We ran GGA-PBEsol on the (001) surface of KO4Br (I41/a, no. 88) (6.5 Å thick) and found that its surface energy γ is 0.1 J m-2.